DFT results

At the PBE level, Mn₃K₂S₄ in P2/c shows a calculated band gap of 1.16 eV.